Calculated properties

* methylated a-SiO2 (SiOCH model) with 2.8 Si-CH3 and 1.4 OH per nm², reaction O-H* + Si(nPr)Cl3 → O-Si(nPr)Cl2* + HCl (Si(nPr)Cl3 = trichloro(propyl)silane), 1.45 nm² supercell, gas pressure 10 Pa: transition-state theory on optB88-vdW//r2SCAN+rVV10 (remark: r2SCAN+rVV10 missed its lab check on sticking probabilities; one patch of a glass that a learned potential made; the slab may have a lower form) log10(r_net / s⁻¹) per site at 150 °C, competing reactions neglected -6.5, log10(r_net / s⁻¹) per site at 250 °C, competing reactions neglected -5.7, log10(r_net / s⁻¹) per site at 350 °C, competing reactions neglected -5.1, log10(r_net / s⁻¹) per site at 450 °C, competing reactions neglected -4.7